Calculated properties

Compound; Space group; System; Theory; Remark; Energy of substitution [eV]
Pb7S2Te5; P-1; Sb substituting for Pb (next to 6 Te), 1 in 14; r2SCAN meta-GGA; doubtful; 1.57
rhombohedral AuHfN; R-3m; point defect Ag_Au, site fraction 1/8; PET-MAD-S 1.6 (machine-learned potential); -; 0.52
Hf2Zr2S5Te3; -; As substituting for S (site 3 of 5) in a sheet, 1 in 15; r²SCAN+rVV10; doubtful; 2.44
chalcopyrite copper aluminum disulfide; I-42d; point defect Ni_Al, site fraction 1/8; TM; doubtful: it includes the strain energy of another functional's geometry; 2.54
orthorhombic ZnCu2Au; Pmmm; point defect Co_Cu, site fraction 1/16; DFT (PBEsol); -; 0.61
hexagonal dihafnium sulfide; P6_3/mmc; point defect Co_Hf, site fraction 1/16; r2SCAN meta-GGA; -; 1.70
monoclinic Al2Zn3Ag2; C2/m; point defect Cd_Al, site fraction 1/8; r²SCAN+D4; -; 0.09
antifluorite lithium oxide; -; point defect Sb_Li, site fraction 1/16; BEEF-vdW; doubtful: it includes the strain energy of another functional's geometry; 6.00